Computed values

RPBE//rev-vdW-DF2 gives adsorbed HCl + adsorbed O → adsorbed OH + adsorbed Cl over Ru(0001) (remark: a lower minimum lies just before the saddle; the top lies below the separated reactants or products) an activation energy relative to the separately adsorbed reactants of -0.04 eV.

rev-vdW-DF2 predicts that adsorbed NH + adsorbed O → adsorbed OH + adsorbed N over Mo(321) (remark: this method missed its lab check) has an activation energy relative to the separately adsorbed reactants of 0.89 eV.